Cs2SeI4 [I4/mmm], -1.5% biaxial strain in the (001) plane by r2SCAN meta-GGA → elastic strain energy 0.989 meV per atom, avg. in-plane stress (+ = tension) -0.211 GPa
tetragonal MgC2 [P42/mnm, #136], (001) plane strained biaxially by +0.5% by PET-OMat-S (machine-learned potential) → elastic strain energy 0.443 meV per atom, avg. in-plane stress (+ = tension) 1.089 GPa
hexagonal PdPtLa2P2 [P-6m2, #187], (0001) plane strained biaxially by -2% by DFT (PBEsol) (remark: doubtful) → elastic strain energy 13.95 meV per atom
orthorhombic AlFeCr2 [Pmmm, #47], (001) plane strained biaxially by +2.4% by BLYP (remark: doubtful: the cells may be in different spin or electronic states, so their differences needn't come from the stated change) → elastic strain energy -22.10 meV per atom, avg. in-plane stress (+ = tension) 3.724 GPa
Cu2Ga2SeTe3 [C2], -2.4% biaxial strain in the (001) plane by r²SCAN+SOC → elastic strain energy 9.247 meV per atom, avg. in-plane stress (+ = tension) -2.422 GPa
rhombohedral Zn2Pb3Se5 [R3m, #160], (0001) plane strained biaxially by +2% by r²SCAN+rVV10 → elastic strain energy 5.168 meV per atom, avg. in-plane stress (+ = tension) 1.496 GPa
trigonal AsSeCl [P3m1, #156], (0001) plane strained biaxially by +1.5% by vdW-DF-C09 → elastic strain energy 3.275 meV per atom, avg. in-plane stress (+ = tension) 1.484 GPa
cubic Ni3Si [Pm-3m, #221], +1% [110] uniaxial strain by PET-OMAD-S (machine-learned potential) → elastic strain energy 0.935 meV per atom, σ_uniaxial (tensile > 0) 2.821 GPa